DFT results

Q: What does HISS give for the Vac(Hf) defect in baddeleyite-type HfO2 (net spin 0 μB at charge -2 and 1 μB at charge -3, in a metastable form at charge -3) (remark: one charge is never the lowest (negative U); this method missed its lab check)?
A: The triple acceptor level (3-/2-) above Ev is 2.81 eV and the triple acceptor level (3-/2-) below Ec is 3.77 eV.

Q: What does r2SCAN+rVV10 give for single Zr vacancy in a freestanding 1T-ZrS2 monolayer (remark: one charge is never the lowest in HSE06 (negative U); such values missed their lab check)?
A: The acceptor level (-/0) above Ev is 1.53 eV, the acceptor level (-/0) below Ec is 0.01 eV, the CTL (0/-1) w.r.t. vacuum is -5.27 eV, the double acceptor level (2-/-) above Ev is 0.97 eV, the double acceptor level (2-/-) below Ec is 0.56 eV and the CTL (-1/-2) w.r.t. vacuum is -5.83 eV.

Task: estimate the HSE06 result for interstitial Cl in diamond cubic Si in Fd-3m (net spin 0 μB at charge +1 and 1 μB at charge 0) (remark: depends on the cell's size).
Answer: donor level (0/+) above Ev 1.07 eV and donor level (0/+) below Ec 0.07 eV

Task: estimate the HSE06 result for nitrogen substituting for oxygen in amorphous indium zinc oxide with In:Zn = 2:1 (at an O site originally bonded to In at 2.05 Å, In at 2.10 Å, In at 2.20 Å, In at 2.34 Å) (remark: a learned potential made the glass; not checked against measurements, and a related check on crystals missed; one site in one model).
Answer: transition level (-/+) above Ev 2.17 eV

Q: What does HSE06 give for the As(O) defect in ZrO2 in P42/nmc (remark: an unsure finite-size correction; the host's gap may be too narrow; not checked against measurements)?
A: The transition level (5+/7+) above Ev is 3.29 eV and the transition level (5+/7+) below Ec is 2.45 eV.

Task: estimate the DD-r2SCAN result for a vacancy of Si in 4H-SiC in P63mc (on the quasi-cubic site of Si, net spin 3 μB at charge -1 and 2 μB at charge -2, in a metastable form at charge -1).
Answer: double acceptor level (2-/-) above Ev 2.56 eV and double acceptor level (2-/-) below Ec 0.94 eV

Task: estimate the DD-r2SCAN result for the Zn(La) defect in hexagonal La2O3 (net spin 3 μB at charge +2 and 2 μB at charge +1) (remark: the same atoms are lower as another defect; the spin is unsure; the host itself traps this carrier about as well).
Answer: double donor level (+/2+) above Ev 1.06 eV and double donor level (+/2+) below Ec 4.97 eV

Task: estimate the HSE06 on r2SCAN geometries result for a single In atom inserted into the a-Si:H network at 10 at.% H (mean over cells' lowest sites) (remark: not checked against measurements; a learned potential made the glass; charge or spin leaves the guest in some cells; inside a band).
Answer: transition level (+/3+) above Ev -0.17 eV

Task: estimate the HSE06 result for the Vac(O) defect in rhombohedral LaAlO3 in R-3c (in its lowest form at each charge) (remark: not checked against measurements).
Answer: donor level (0/+) above Ev 3.91 eV

Task: estimate the DD-r2SCAN result for the (Vac(N)–Li(Ga)) defect complex in wurtzite GaN (in its lowest form at each charge) (remark: its two charges lie on unlike sites or axes; not checked against measurements).
Answer: transition level (-/+) above Ev 1.45 eV, pressure coefficient of the (+1/-1) charge transition level with respect to the valence band edge -32 meV/GPa and pressure coefficient of EC − ε(+1/-1) 70 meV/GPa

Task: estimate the HSE06 result for the Cr(i) defect in B4C in Cm (remark: a lower state may be missing; less sure for a partly filled d or f shell; a charge may not be stable; the host's gap may be too narrow; this method missed its lab check).
Answer: triple donor level (2+/3+) above Ev 0.02 eV and triple donor level (2+/3+) below Ec 3.78 eV

Q: What does r2SCAN with HSE06 band edges give for the C(Sc) defect in bixbyite Sc2O3 (on the 24d site with 6 O neighbours at a mean 2.12 Å) (remark: the host's gap may be too narrow; this method missed its lab check)?
A: The transition level (-/+) above Ev is 4.06 eV and the transition level (-/+) below Ec is 1.63 eV.